First-principles data

Ge3Sn2SiN8 (Pm, monoclinic)
functional: PET-MAD-S 1.6 (machine-learned potential)
mean atomic volume: 13.3 Å^3/atom

ScIn3N4 (P-43m)
functional: LDA
mean atomic volume: 15.0 Å^3/atom